[Tersoff (force field)] Ge1 Si1 (#164): mean atomic volume = 21.3 Å³/atom
[GGA-PBEsol] C2 Nb1 Ta1 (#187): lowest optical-branch frequency at the BZ center (negative for an imaginary mode) = 214.1 1/cm
[LDA] Ni3Si (Pm-3m), +1.6% uniaxial strain along [111] (remark: without LO-TO splitting): highest-frequency Γ mode without LO–TO splitting = 347 1/cm
[WC] cubic BaF2 (Fm-3m), -3% biaxial strain in the (111) plane: strain energy per atom = 11.72 meV/atom, direction-averaged in-plane stress σ_ip (positive for tension) = -3.285 GPa
[GLLB-SC] Al2 As1 Ga1 P2 (#156), +1% equibiaxial strain in (0001): m_h* (harmonic average over directions) = 0.307 m_0
[GGA-PBEsol] PtBi2 (Pa-3), on the lattice of PtSb2: electronic DOS in a window of about ±0.4 eV centered on the Fermi energy = 0.266 states/eV per atom
[LDA] Ba2 Mg1 S6 W1 (#225): formation enthalpy = -1.59 eV per atom
[r²SCAN] L12 Ni3Ge, cell parameters taken from Ni3Si: net magnetic moment μ = 0.00 μB/atom
[LDA] fluorite-type platinum dialuminide: electronic DOS in a window of about ±0.2 eV centered on the Fermi energy = 0.385 states/eV per atom, average v_F = 10.12 10⁵ m/s
[HSE06@PBE] S1 Te1 Zn2 (#160), -1% strain applied along the [0001] axis: calculated direct band gap = 1.160 eV
[HSE06@PBE] Cd1 Mg1 S2 (#156): calculated direct band gap = 2.969 eV
[GGA-PBE] TiCoCu2 (P4mm) (remark: doubtful): electronic DOS in a window of about ±0.2 eV centered on the Fermi energy = 0.544 states/eV per atom
[WC] In1 N2 Sc1 (#115): calculated direct band gap = 1.935 eV
[LDA] Hf1 N4 Ti3 (#187): formation enthalpy = -2.06 eV per atom
[GGA-PBE] fluorite-type AuGa2: electronic DOS in a window of about ±0.2 eV centered on the Fermi energy = 0.308 states/eV per atom, average v_F = 11.18 10⁵ m/s
[GGA-PBE] Mg3 O4 Zn1 (#221), -3% biaxial strain in (001), no Poisson relaxation: electron effective mass = 0.29 m_0